First-principles data

compound & case & method & remark & result \\
\hline
w-Al₀.₆₇Sc₀.₃₃N(0001) capacitor (Al(111) electrodes, shorted, V = 0) & 8 cation planes thick, ordered alloy with zigzag chains of the rarer cation, fcc Al strained to fit the film, abrupt single-domain model, with 1/3 N removed and 1/3 O added for each outermost cation at its top interface & LDA on r2SCAN+rVV10 geometries & not checked against measurements; an electrode reconstructed; a band edge may be pinned at the Fermi level & difference between the polarities in the two interfaces' mean electron barrier (polarized up minus down) -0.26 eV \\
a shorted capacitor of polar (Pca21) Hf0.5Zr0.5O2 (111) between Ru(0001) electrodes & 6 cation planes thick, ordered alloy, hcp Ru strained to fit the film, abrupt single-domain model, polarization counted from cubic fluorite, with 1/2 O removed for each outermost cation at its top interface & r2SCAN+rVV10 & not checked against measurements & difference between the polarities in the two interfaces' mean electron barrier (polarized up minus down) -0.15 eV; energy difference between the polarities (polarized up minus down) -0.15 J/m²; voltage on the top electrode that makes both polarities equally stable (to first order) 0.22 V \\